BiSbTe3, two-dimensional crystal, bilayer, one layer rotated by 180°, Te directly above Te / HSE06@PBE / calculated E_g 1.00 eV
NbS2, sheet, two layers, turned 180°, S over Nb / LDA / electron work function 6.33 eV
Cs4LiAgBi2 in C2/m, periodic 1/1 multilayer / PBE / effective mass of electrons 0.18 m0
WS2 (tungsten disulphide), two-dimensional crystal, bilayer, 180° twist, S above a hollow site / PBE+D3(BJ) / E_vac − E_CBM 3.86 eV
TiSiGe2 in P-4m2, periodic 2/2 multilayer / r2SCAN / calculated E_g 0.00 eV
Mg2Zn2S3Te in Pmm2 / PET-MAD-S 1.6+D3(BJ) (machine-learned potential) / B_0 61 GPa
In2GaAlAs2P2 in Cm, 2 + 2 superlattice / PBEsol / average distance from P to its 4 nearest neighbors 2.466 Å / average distance from As to its 4 nearest neighbors 2.537 Å
Y2TaNbO8 in P-4m2, periodic 2/2 multilayer / SevenNet-0 (machine-learned potential) / heat of formation -3.13 eV atom⁻¹
SiGe in Pmma, periodic 4/4 multilayer / PBEsol / average distance from Ge to its 4 nearest neighbors 2.424 Å
Zn2PBr, two-dimensional crystal, bilayer, 180° twist, Br on top of Zn / PBE+D3(BJ) (remark: doubtful) / E_vac − E_CBM 3.97 eV
HfSe2 (hafnium diselenide), two-dimensional crystal, 2L, θ = 0°, Se aligned over a deeper Se atom / r2SCAN / E_vac − E_CBM 5.03 eV
HfZrV2Re2 in Pmma, periodic 2/2 multilayer / PBEsol / heat of formation -0.39 eV atom⁻¹
ZrTaGe2Si2 in C2, periodic 1/1 multilayer / PBE / average distance from Zr to its 14 nearest neighbors 2.978 Å / average distance from Ta to its 14 nearest neighbors 2.979 Å
ZrS2 (zirconium(IV) sulfide), two-dimensional crystal, 2L, θ = 0°, S aligned over a deeper S atom / HSE06 / calculated E_g 1.80 eV
NiRuGeSi in P1, 4 + 4 superlattice / PBE / heat of formation -0.38 eV atom⁻¹
HfTiSe2Te2 in P3m1 / LDA (remark: doubtful: it includes the strain energy of another functional's geometry) / heat of formation -0.98 eV atom⁻¹
Sc2AlN3 in Immm / PET-MAD-S 1.6+D3(BJ) (machine-learned potential) / heat of formation -1.97 eV atom⁻¹
Co3Ag in P63/mmc / PET-OMat-S (machine-learned potential) / shear modulus (VRH average) 35.95 GPa / Hill-averaged Young's modulus 99.66 GPa / elastic stiffness constant C11 169.0 GPa / elastic stiffness constant C12 138.7 GPa / elastic stiffness constant C13 106.3 GPa / elastic stiffness constant C33 285.8 GPa
TaNbMo2S8 in Pm, periodic 2/2 multilayer / rVV10 / V/N 19.2 Å^3/atom
PbCdSeS in R3m / LDA / calculated E_g 0.37 eV
IrO2 (iridium dioxide), two-dimensional crystal, two monolayers stacked with a 180° twist, oxygen above deeper-lying oxygen / rev-vdW-DF2 / N(E) within ~0.2 eV of E_F 0.875 states/eV per atom / binding energy per unit area between the two layers 0.331 J/m²
Zr2TaTiSi4 in Pm, periodic 2/2 multilayer / PBEsol / average distance from Ti to its 7 nearest neighbors 2.631 Å / average distance from Ta to its 7 nearest neighbors 2.662 Å
Ba2TiRuO6 in P4/mmm / TPSS / calculated E_g 0.00 eV
ZrTe2 (zirconium ditelluride), two-dimensional crystal, 2L, θ = 0°, Te aligned over a deeper Te atom / PBE+D3(BJ) / calculated E_g 0.00 eV
SnSSe, two-dimensional crystal, 2L, parallel, top-layer Se over bottom-layer S / rev-vdW-DF2 (remark: doubtful) / E_vac − E_CBM 5.91 eV
Zr2MoWGe4Si4 in Pmm2, 1 + 1 superlattice / PET-OMAD-S (machine-learned potential) / heat of formation -0.35 eV atom⁻¹
In2B2N2SbAs in R3m, periodic 2/2 multilayer / r2SCAN / N(E) within ~0.4 eV of E_F 0.065 states/eV per atom
Sc2SeTe2, sheet, two layers, parallel, Te over Se / HSE03 (remark: doubtful) / E_vac − E_CBM 4.65 eV
CdCl2 (cadmium(II) chloride), two-dimensional crystal, 2L, parallel, top-layer Cl over bottom-layer Cd / HSE06@PBE / calculated E_g 5.09 eV
Ga3PAsSb in Cm / PBEsol / V/N 23.5 Å^3/atom
SnS2 (tin(IV) sulfide), two-dimensional crystal, bilayer, 0° twist, S atop S / r2SCAN+D3(BJ) / calculated minimum direct band gap 2.144 eV
Ti4CN in I-4m2 / PBE / N(E) within ~0.4 eV of E_F 0.582 states/eV per atom